Calculated properties

MgYAlPb₂ (P3m1) by WC (remark: without LO-TO splitting) => highest Γ-point phonon frequency 232 1/cm
GaB₂N₂P (P3m1), in the AlB₂N₂P lattice by HSE06+D3(BJ) => calculated E_gap 0.0 eV
ordered Mg₀.₈Cd₀.₂S (I4̄m2) by r²SCAN => m_e* 0.29 m_0
K₂H₆GeO₆ (R3̄) by DFT-LDA (remark: doubtful) => m_h* (harmonic average over directions) 4.625 m_0
AlGa₂P₂Sb (Cm), under biaxial strain of -2% in the (100) plane by DFT-LDA => strain energy 9.135 meV/atom, average in-plane stress (σ_xx + σ_yy)/2 (tensile > 0) -3.362 GPa
Sr₂RuAlO₆ (Fm3̄m), under biaxial strain of +1.5% in the (001) plane by r²SCAN (remark: not the ground state) => lowest ω_opt(Γ) (< 0 if imaginary) -50.99 1/cm
InAl2P2As (I-4m2), -1.5% biaxial strain in the (110) plane by GFN1-xTB (tight binding) => strain energy 2.878 meV/atom, average in-plane stress (σ_xx + σ_yy)/2 (tensile > 0) -1.379 GPa
Sn₄Ge₇C (P3m1) by PET-OMat-S (machine-learned potential) => formation energy from the elements 0.3 eV atom⁻¹
CdZn₅S₄Se₂ (P3m1), at 0.5 GPa by r²SCAN => lowest ω_opt(Γ) (< 0 if imaginary) 31.00 1/cm, one-third of the trace of the high-frequency dielectric tensor 5.763, n_∞ (orientational average) 2.401
In2Ge2ScGaSe6 (C2) by PET-MAD-S 1.6 (machine-learned potential) (remark: without LO-TO splitting) => highest Γ-point phonon frequency 224 1/cm
VPb2Br6 (C2/m) by HSE => net spin moment 0.3 Bohr magnetons per atom
AgZnInSeS₂ (P1) by GGA-PBEsol (remark: doubtful: it relaxed to a cell whose proportions differ from the given one's by over 8%) => V/N 23 A^3/atom